DFT (r2SCAN) predicts that PbHf(BO3)2 in R-3 has an average volume per atom of 12.3 Å³ per atom.

HSE06+D3 gives GaS in R-3m a net magnetic moment μ of 0.00 μB/atom.

DFT (r2SCAN) gives Cu2TlO2 in Imma, No. 74 a maximum atomic magnetic moment μ_max of 0.58 μB, a magnetization of 0.00 T and an E(lowest non-FM order) − E(FM) of -6 meV per magnetic atom.

DFT (r2SCAN) gives Cd3Mg2TeS4 in Cmc2_1, No. 36 an average volume per atom of 25.9 Å³ per atom.